Calculated properties

Mg2SeS (P-4m2), temperature: 300 by Boltzmann equation in PBEsol -> isotropic average of κ_ph at T = 300 K from the Peierls-Boltzmann equation at the PBEsol level 14.93 W m⁻¹ K⁻¹, lowest directional κ_L at 300 K from the PBEsol phonon Boltzmann transport equation 12.67 W m⁻¹ K⁻¹, max/min anisotropy ratio of κ_lat at 300 K from Boltzmann transport calculations using the PBEsol functional 1.27, average fractional linewidth Γ/ω at T = 300 K from the phonon BTE with PBEsol force constants 0.90 %, fraction of lattice thermal conductivity due to wave-like tunneling at 300 K from the Boltzmann transport equation with PBEsol 0.52 %
K2ZnSi2O6 (C222_1, orthorhombic) by r²SCAN (remark: without LO-TO splitting) -> highest optical phonon frequency at Γ 1040 1/cm
tin tetrafluoride (I4/mmm, tetragonal) by HSE -> calculated bandgap 5.42 eV
FeCo4Al3 (Im-3m, cubic) by r²SCAN -> formation energy -0.43 eV/atom
pyrochlore cadmium pyroniobate by HSE -> calculated smallest direct band-gap energy E_g,dir 4.09 eV, density 6.22 g/cm³, energy above the lowest-energy combination of other phases 13 meV/atom [expt.: density = 6.28 g/cm³ (cubic, 298 K)]
CuGeAsS (R3m, rhombohedral) by HSE -> lattice thermal conductivity along the most conductive direction at 300 K from the Boltzmann transport equation with HSE06 12.99 W m⁻¹ K⁻¹
CaY2Ge4O12 (P4/nbm, tetragonal), (310)-oriented surface by r2SCAN+rVV10 (remark: perhaps lowered by a distortion) -> surface energy γ 1.29 J m⁻²
BiPtTe (P2_13, cubic) by r2SCAN+rVV10 -> transport spin polarisation P_t (negative for minority spin) 0.00 %, Fermi velocity (RMS average) 5.72 10⁵ m/s, smallest principal plasma frequency 3.90 eV, electron mean free path–resistivity product λρ_0 19.5 10⁻¹⁶ Ω m², minimum ρλ over the transport axes 19.5 10⁻¹⁶ Ω m², ρ_0λ along the worst transport axis 19.5 10⁻¹⁶ Ω m²
Fe6Ga2C (P4/mmm, tetragonal) by r²SCAN -> volume 11.6 Å³/atom
skutterudite Rh2Ge3S3, temperature: 300, mass of: Ge, mass: 204.0 by Boltzmann equation in r2SCAN, with Ge's mass set to 204 -> r2SCAN Boltzmann-transport lattice thermal conductivity κ_lat at 300 K, averaged over x, y and z, with the mass of one element artificially changed 9.39 W m⁻¹ K⁻¹, largest principal value of the r2SCAN BTE lattice thermal conductivity tensor at 300 K with the mass of one element artificially altered 9.55 W m⁻¹ K⁻¹, lattice thermal conductivity along the least conductive direction at 300 K (BTE, r2SCAN, one element's atomic mass modified) 9.31 W m⁻¹ K⁻¹, ratio of maximum to minimum directional lattice thermal conductivity at 300 K from the Boltzmann transport equation with r2SCAN and an altered atomic mass for one element 1.03, mean phonon thermal conductivity of the isotopically pure crystal at 300 K from the Boltzmann transport equation in r2SCAN, with the mass of one element altered 9.82 W m⁻¹ K⁻¹, mean phonon Γ/ω at 300 K (r2SCAN BTE, atomic mass of one species altered) 0.60 %
O'3-sodium nickelate, temperature: 300, grain: 1 by r2SCAN+U -> 4-phonon to total scattering rate ratio τ_4ph⁻¹/τ_tot⁻¹ for heat-carrying modes (phonon BTE, r2SCAN+U, 300 K) 8.0 %, phonon mean free path at 50% cumulative lattice thermal conductivity at 300 K (BTE, r2SCAN+U) 18.7 nm
MgGa2SnN4 (I-42m, tetragonal) by HSE -> calculated bandgap 2.44 eV